Calculated properties

compound & symmetry & case & theory & remark & result \\
\hline
In$_4$PAs$_3$ & #35 & +3.6% biaxial strain in the (100) plane & PET-OMAD-S+D3(BJ) (machine-learned potential) & - & lowest zone-centre optic mode frequency (negative when imaginary) 48.67 cm-1 \\
alpha-cristobalite silicon dioxide & - & +1.5% biaxial strain in the (001) plane, other dimensions held & PBEsol & doubtful & lowest zone-centre optic mode frequency (negative when imaginary) 29.60 cm-1 \\
Ta3NbO10 & Cm & -0.75% biaxial strain in the (100) plane & RPBE & doubtful & hole effective mass m$_h$* harmonically averaged over directions 1.962 m_0 \\
VPt$_2$Se$_4$Te$_2$ & #164 & at 4 GPa & vdW-DF-cx & - & magnetization M 0.16 μB/atom \\
β-Ge3N4 & P63/m & +3% uniaxial strain along [0001], other dimensions held & PBEsol & - & average nearest-neighbour interatomic distance 1.858 angstrom; d$_{min}$(Ge–first shell) 1.852 angstrom; maximum first-shell Ge–neighbour separation r$_{max}$ 1.877 angstrom \\
osbornite (titanium mononitride) & - & +1.8% shear strain between [110] and [001] & GFN1-xTB (tight binding) & - & lowest zone-centre optic mode frequency (negative when imaginary) 288.3 cm-1 \\
ScTi$_3$C$_4$ & #65 & +3% biaxial strain in the (010) plane & PET-MAD-S 1.6 (machine-learned potential) & - & strain-induced change in total energy 27.67 meV/atom; average in-plane normal stress (+ tensile, − compressive) 12.78 GPa \\
GeS & - & sheet & PBE & doubtful: it relaxed to a cell whose proportions differ from the given one's by over 8% & VBM depth below vacuum 5.21 eV \\
rock-salt vanadium(II) oxide & - & - & r²SCAN & not the ground state; doubtful & density of states within about 0.2 eV of the Fermi energy 1.207 states/eV per atom; average Fermi velocity 4.121 10⁵ m/s \\
WSSe & - & two-dimensional structure, +2.4% biaxial strain in its plane & PBE & doubtful & VBM depth below vacuum 5.51 eV \\
Sr$_3$Zr$_2$PbO$_9$ & #123 & - & SevenNet-l3i5 (machine-learned potential) & - & mean atomic volume 15.1 Å^3/atom \\
In$_4$Te$_3$S & #65 & +0.8% biaxial strain in the (001) plane & PBE & - & strain-induced change in total energy 0.607 meV/atom; average in-plane normal stress (+ tensile, − compressive) 0.400 GPa \\